DFT results

| Compound | Space group | Case | Theory | Remark | Result |
|---|---|---|---|---|---|
| orthorhombic CuO₂Sr | - | Al atom occupying a Cu lattice site, 1/8 substitution | r2SCAN | - | N(E) within ~0.4 eV of E_F 0.221 states/eV per atom |
| Ca₃OSi | Pm3̄m | - | PBEsol | - | Hill shear modulus 54.09 GPa; isotropic Young's modulus in the Voigt–Reuss–Hill (VRH) scheme 127.2 GPa; stiffness matrix element C11 139.4 GPa; stiffness matrix element C12 28.36 GPa; stiffness matrix element C44 53.16 GPa; Hill-averaged Poisson ratio 0.176 |
| AsLa₂Se | I4₁/amd | neutral vacant La site, 32-atom supercell, elemental reference states | SevenNet-l3i5 (machine-learned potential) | - | formation enthalpy 2.7 eV |
| TaRhNi4 | F-43m | - | HSE06 | - | N(E) within ~0.4 eV of E_F 0.612 states/eV per atom |
| L12 Rh₃Ta | Pm3̄m | Ti atom occupying a Rh lattice site, 1/24 substitution | PBEsol | - | substitution energy 0.2 eV |
| rutile stannic oxide | P4₂/mnm | Lu atom occupying a Sn lattice site, 1/8 substitution | rev-vdW-DF2 | doubtful: the moment doesn't fit the electron count, so bands are partly filled on this k-mesh | net spin magnetic moment per cell 0.510 Bohr magnetons; largest on-site spin moment 0.073 Bohr magnetons |
| LaCu2Sb2Se2O4 | Fmmm | Ag substituting for Cu, 1 in 6 | rVV10 | doubtful: it relaxed to a cell whose proportions differ from the given one's by over 8% | N(E) within ~0.4 eV of E_F 0.292 states/eV per atom |
| Al₂CO (aluminum monoxycarbide) | I4̄2d | (110) face, t_film = 4.7 Å | LAK | - | calculated band gap 0.9 eV |
| CaAg3In | I4mm | - | PBEsol | - | volume per atom 22 Å^3/atom |
| Cu₈MgY₃ | Cm | neutral vacant Y site (next to 12 Cu, 1 Mg and 3 Y), 36-site supercell | r2SCAN+D3(BJ)-ATM | - | N(E) within ~0.4 eV of E_F 0.571 states/eV per atom |
| Sr2FeO3F | I4mm | Mg substituting for Fe, 1 in 4 | PBEsol | - | net spin magnetic moment per cell 4 Bohr magnetons; largest on-site spin moment 3.286 Bohr magnetons |
| La2PdAs | Cmcm | (001) surface, 8.7 Å film | r2SCAN | - | N(E) within ~0.2 eV of E_F 0.804 states/eV per atom |
| LaMg₂Pt | Cmcm | (010) face, t_film = 15.5 Å | r2SCAN | - | work function Φ 2.6 eV |
| HP2-SiS2 | P21/c | C substituting for S (site 3 of 6), 1 in 24 | r2SCAN | - | net spin magnetic moment per cell 2 Bohr magnetons; largest on-site spin moment 1.025 Bohr magnetons |
| SbTi₃ | I4/mcm | (101) face, t_film = 7.0 Å | LDA | - | N(E) within ~0.2 eV of E_F 1.258 states/eV per atom |
| CoLaN₃ | P1̄ | (100) face, t_film = 4.0 Å | r2SCAN | - | calculated min. direct gap 0.549 eV |
| CoCu5Al4 | C2/m | - | EAM (force field) | - | volume per atom 15 Å^3/atom |
| RbBeCl3 | C2/m | neutral H interstitial, 30-atom cell, from the pure elements | r2SCAN+D3(BJ) | doubtful: it includes the strain energy of another functional's geometry | formation enthalpy 2.4 eV |
| Co₃SiTi₂ | P6₃/mmc | Mn atom occupying a Ti lattice site, 1/12 substitution | r2SCAN | - | N(E) within ~0.4 eV of E_F 0.947 states/eV per atom; spin polarisation in the vicinity of the Fermi level -23.90 %; net spin magnetic moment per cell 7.322 Bohr magnetons; largest on-site spin moment 3.686 Bohr magnetons |
| Rb2AgNbS4 | - | (010) film, about 14 Å thick, with Te for the outermost S | HISS+SOC | - | conduction band minimum below the vacuum level 3.3 eV |
| Au₆ScZr₂ | C2/m | neutral antisite Sc on the Zr sublattice, 27-site supercell | r2SCAN | - | N(E) within ~0.4 eV of E_F 0.409 states/eV per atom |
| P₃Pd₄Sr₂ | I4̄m2 | - | BEEF-vdW | - | N(E) within ~0.4 eV of E_F 0.441 states/eV per atom |
| TlPO₄ (thallium(III) phosphate) | Cmcm | Cd atom occupying a Tl lattice site, 1/6 substitution | PBEsol | - | substitution energy 0.2 eV |
| Ni₆Pd | R3̄m | - | MACE-MPA-0 (machine-learned potential) | - | bulk modulus B 206 GPa |
| Ag₂Pd₅Zr | I4/mmm | - | PBEsol | - | stiffness matrix element C33 217.9 GPa; stiffness matrix element C44 90.01 GPa; Hill-averaged Poisson ratio 0.329; polycrystalline longitudinal sound velocity 4.822 km/s; transverse wave speed c_T in a polycrystalline solid 2.435 km/s; Debye temperature from elastic constants 325.1 K |
| Hf₃N₄Zr₂ | C2/m | - | SevenNet-l3i5 (machine-learned potential) | - | E_f -1.6 eV atom⁻¹ |
| Co₄Fe₇Ni₄Pd₄Pt | I4mm | - | PBEsol | - | net spin moment 1.5 μ_B/atom |
| MgO₄Ru | P2/c | (001) face, t_film = 7.6 Å | HSE06 | doubtful | conduction band minimum below the vacuum level 6.0 eV |
| Cl₄Cs₂O₂Ru | I4/mmm | (100) face, t_film = 7.2 Å | HSE06 | - | avg. NN distance r_NN 2.342 Å; film thickness (nucleus to nucleus) 6.632 Å; separation of the closest pair of atoms 1.690 Å |
| Sn₉SrY₂ | P4/mmm | neutral vacant Sn site (site 3 of 4), 24-atom supercell, elemental reference states | PET-OMat-S (machine-learned potential) | - | formation enthalpy 0.5 eV |
| Cs₂GeI₄ | I4/mmm | (100) face, t_film = 14.5 Å | HSEsol | - | calculated band gap 1.5 eV |
| I₂Se₂Zr | C2/m | sheet, 2-layer | r2SCAN+D3(BJ) | - | calculated min. direct gap 1.529 eV |